Computed values

When polar orthorhombic (Pca21) Hf0.5Zr0.5O2 with Ca on 3.12% of the cation sites and compensating vacancies on 1.56% of the O sites (Zr16Hf15CaO63 SQS (one configuration), (111) film strained biaxially by -2%, collective polarization reversal, anions crossing the cation planes, Pbcm-mediated) is calculated with HSE06 on r²SCAN+rVV10 geometries, the theoretical Eg (at the transition state) is 4.81 eV.

When P21/c monoclinic Hf0.5Zr0.5O2 with 6.25% Y and 3.12% Ti cation-site substitution and 1.56% compensating O-site vacancies (stress-free, Zr15Hf14Y2TiO63 SQS supercell, one configuration) is calculated with HSE06 hybrid DFT (remark: not checked against measurements), the theoretical Eg (counting any defect levels) is 4.42 eV.

We ran HSE06 on r²SCAN+rVV10 geometries on polar orthorhombic (Pca21) Hf0.5Zr0.5O2 with Ca on 6.25% of the cation sites and compensating vacancies on 3.12% of the O sites ((001) film, -2% biaxial strain, one Hf15Zr15Ca2O62 SQS) (remark: not checked against measurements) and found that its theoretical Eg (counting any defect levels) is 5.17 eV.

We ran r²SCAN+rVV10 on m-phase ZrO2 (P21/c) containing scandium at 12.5% and niobium at 12.5% of all cations (stress-free, Zr24Sc4Nb4O64 SQS supercell, one configuration) (remark: not checked against measurements) and found that its theoretical Eg (counting any defect levels) is 3.31 eV.

We ran HSE06 on r²SCAN+rVV10 geometries on a bilayer of H-MoSTe (S-Mo-Te from the bottom) on WSe2 in AbA BcB stacking (sites lettered from the bottom, anions in capitals, strained to a common lattice) (remark: not checked against measurements) and found that its theoretical Eg is 0.80 eV.

When Hf0.5Zr0.5O2 in the antipolar orthorhombic phase, space group Pbca (No. 61) (0% biaxial strain relative to the polar phase's (001) plane, lowest-energy orientation for this phase, one Hf16Zr16O64 SQS cell) is calculated with HSE06 on r²SCAN+rVV10 geometries (remark: not checked against measurements), the theoretical Eg is 5.68 eV.

When wurtzite Al0.67Sc0.33N with B on 12.5% of the cation sites (stress-free, one quasi-random Al26Sc16B6N48 cell, lowest unconstrained path found for polarization reversal in 48 formula units) is calculated with HSE06 on r²SCAN+rVV10 geometries, the theoretical Eg (at the transition state) is 3.66 eV.

When perovskite SrTiO3 with 1 La for Sr and 1 Al for Ti in 4 formula units (lowest arrangement found, (001) film at -1% biaxial strain, space group P2) is calculated with DD-PBE0 on r²SCAN+rVV10 geometries (remark: not checked against measurements; for one orientation of the dopants), the theoretical Eg is 3.59 eV.

We ran DFT-LDA on antipolar Pbca-Hf0.5Zr0.5O2 with 12.5% of the host cations replaced by lutetium and 12.5% by tantalum (stress-free, Hf12Zr12Lu4Ta4O64 SQS supercell, one configuration) (remark: not checked against measurements) and found that its theoretical Eg (counting any defect levels) is 3.41 eV.

We ran DFT (PBEsol) on Hf0.5Zr0.5O2, tetragonal, S.G. P42/nmc, 6.25% of cation sites occupied by Ge (-1% biaxial strain relative to the polar phase's (111) plane, lowest-energy orientation for this phase, one Hf15Zr15Ge2O64 SQS cell) (remark: not checked against measurements; the tetragonal cell is distorted, and is tetragonal only on average) and found that its theoretical Eg (counting any defect levels) is 4.21 eV.

When the tetragonal polymorph of ZrO2 (P42/nmc) with 3.12% of its cation sites taken by Mg and 6.25% by Ta (stress-free, Zr29Ta2MgO64 SQS supercell, one configuration) is calculated with HSE06 hybrid DFT (remark: not checked against measurements), the theoretical Eg (counting any defect levels) is 5.60 eV.

We ran r²SCAN+rVV10 on Ga-doped tetragonal (P42/nmc) Hf0.5Zr0.5O2 with Ga on 6.25% of cation sites and compensating vacancies on 1.56% of O sites (+2% biaxial strain relative to the polar phase's (111) plane, lowest-energy orientation for this phase, one Hf15Zr15Ga2O63 SQS cell) (remark: not checked against measurements; the tetragonal cell is distorted, and is tetragonal only on average) and found that its theoretical Eg (counting any defect levels) is 4.52 eV.